cadmium mercury telluride (Cd5HgTe6) (space group No. 5), (100) slab, 13.8 Å film by DFT (PBEsol) -> calculated band gap E_g 0.99 eV
InSb2O4Br (space group No. 123), neutral hydrogen in an interstitial position, 32-atom cell, from the pure elements by r2SCAN+D3(BJ) -> E_form 2.02 eV
intermetallic NiFe(100) (space group No. 129), 6.1 Å film by DFT (PBEsol) -> density of states within about 0.2 eV of the Fermi energy 1.127 states/eV per atom, spin polarization around the Fermi energy -65.37 %, maximum atom-resolved spin moment 2.803 μ_B
intermetallic Ca2Pd3(110) (space group No. 64), 9.4 Å film by DFT (PBEsol) -> surface energy σ 1.26 J/m2
strontium copper nickel phosphide (SrCuNiP2) (space group No. 119), (100) slab, 12.0 Å film by hybrid DFT (HSE06) -> work function φ 3.44 eV
intermetallic Sc3Pt2Ga3(10-10) (space group No. 189), 6.1 Å film by HSE12 (remark: doubtful) -> density of states within about 0.2 eV of the Fermi energy 0.479 states/eV per atom
intermetallic MnAu2Ag(100) (space group No. 119), 6.0 Å film by TASK -> work function φ 4.08 eV
lanthanum indium silicide (La2InSi2) (space group No. 127), neutral silicon vacancy, 30-atom cell, from the pure elements by optB86b-vdW (remark: doubtful: it includes the strain energy of another functional's geometry) -> E_form 1.42 eV